{"formula": "gas-phase reaction Mo(OtBu)4 → Mo(OtBu)3 + OtBu", "xc": "ωB97M-V//PBE0-D3(BJ)", "remark": "not checked against measurements; a ground state's spin is unsure", "bond dissociation enthalpy at 298 K [kJ mol⁻¹]": 319.6, "reaction Gibbs free energy at 298 K and 1 bar [kJ mol⁻¹]": 259, "reaction Gibbs free energy at 500 K and 1 bar [kJ mol⁻¹]": 216, "reaction Gibbs free energy at 700 K and 1 bar [kJ mol⁻¹]": 173}
{"formula": "gas-phase reaction Ni(allyl)(hfac) → Ni(allyl) + hfac", "case": "hfac: hexafluoroacetylacetonato", "xc": "PBE0-D3(BJ)", "remark": "not checked against measurements", "bond dissociation enthalpy at 298 K [kJ mol⁻¹]": 469.4, "ΔS_rxn at 298 K and 1 bar [J/(mol K)]": 222}
{"formula": "gas-phase reaction NiCl2(NH3) → NiCl2 + NH3", "xc": "r2SCAN-D4//PBE0-D3(BJ)", "remark": "this method missed its lab check", "bond dissociation enthalpy at 298 K [kJ mol⁻¹]": 116.3}
{"formula": "the gas-phase reaction InCl3(NCMe) → InCl3 + MeCN", "case": "NCMe: acetonitrile", "xc": "PBE0-D3(BJ)", "remark": "this method missed its lab check", "bond dissociation enthalpy at 298 K [kJ mol⁻¹]": 85.2, "ΔS_rxn at 298 K and 1 bar [J/(mol K)]": 128}
{"formula": "gas-phase reaction V(OiPr)4 → V(OiPr)3 + OiPr", "xc": "PBE0-D3(BJ)", "remark": "not checked against measurements", "bond dissociation enthalpy at 298 K [kJ mol⁻¹]": 339.1, "ΔS_rxn at 298 K and 1 bar [J/(mol K)]": 220}
{"formula": "gas-phase reaction SbMe2(NHMe) → SbMe2 + NHMe", "xc": "ωB97M(2)//PBE0-D3(BJ)", "remark": "not checked against measurements", "bond dissociation enthalpy at 298 K [kJ mol⁻¹]": 254.1}
{"formula": "gas-phase reaction RhCp(C4H6) → Rh(C4H6) + Cp", "case": "C4H6: butadiene", "xc": "ωB97M(2)//PBE0-D3(BJ)", "remark": "not checked against measurements; far from the other functionals", "bond dissociation enthalpy at 298 K [kJ mol⁻¹]": 477.8}
{"formula": "gas-phase reaction Ti(NMe2)3(OSiMe3) → Ti(NMe2)3 + OSiMe3", "xc": "r2SCAN-D4//PBE0-D3(BJ)", "remark": "not checked against measurements", "bond dissociation enthalpy at 298 K [kJ mol⁻¹]": 515.0}
{"formula": "gas-phase reaction AlH2(NHMe) → AlH2 + NHMe", "xc": "r2SCAN-D4//PBE0-D3(BJ)", "remark": "not checked against measurements", "bond dissociation enthalpy at 298 K [kJ mol⁻¹]": 398.1}
{"formula": "gas-phase reaction PbH4 → PbH3 + H", "xc": "CCSD(T)//PBE0-D3(BJ)", "bond dissociation enthalpy at 298 K [kJ mol⁻¹]": 281.7}
{"formula": "gas-phase reaction Al(SH)3 → Al(SH)2 + SH", "xc": "ωB97M-V//PBE0-D3(BJ)", "remark": "not checked against measurements", "bond dissociation enthalpy at 298 K [kJ mol⁻¹]": 393.4, "reaction Gibbs free energy at 298 K and 1 bar [kJ mol⁻¹]": 348, "reaction Gibbs free energy at 500 K and 1 bar [kJ mol⁻¹]": 317, "reaction Gibbs free energy at 700 K and 1 bar [kJ mol⁻¹]": 286}
{"formula": "gas-phase reaction NbF3 → NbF2 + F", "xc": "ωB97M-V//PBE0-D3(BJ)", "remark": "not checked against measurements; a ground state's spin is unsure", "bond dissociation enthalpy at 298 K [kJ mol⁻¹]": 554.7, "reaction Gibbs free energy at 298 K and 1 bar [kJ mol⁻¹]": 519, "reaction Gibbs free energy at 500 K and 1 bar [kJ mol⁻¹]": 495, "reaction Gibbs free energy at 700 K and 1 bar [kJ mol⁻¹]": 470}